MgCuAl (Imma, No. 74) was studied in r2SCAN meta-GGA, where its theoretical band gap equals 0.00 eV.

Ga2NP (R3m) (-3% biaxial strain in the (0001) plane) was studied in HISS, where its theoretical band gap equals 0.00 eV.

Within DFT-LDA, layered hexagonal MgMoN2 is found to have a theoretical band gap of 0.75 eV.

ordered Zn0.2Cd0.8S0.4Se0.6 (R3m, No. 160) (+2% biaxial strain in the (0001) plane) was studied in DFT (PBEsol), where its theoretical band gap equals 0.54 eV.

MnAu2Ga (Fm-3m, No. 225) (+2.4% uniaxial strain along [110], other dimensions held) was studied in HISS, where its theoretical band gap equals 0.00 eV.

Within HISS, NaCaLaH6 (P3, No. 143) is found to have a theoretical band gap of 4.67 eV.

Within B1WC, PbCdSe2 (R3m, No. 160) is found to have a theoretical band gap of 1.76 eV.

Rb2Li2CaZnSe4 (C222, No. 21) was studied in r2SCAN meta-GGA, where its theoretical band gap equals 2.64 eV.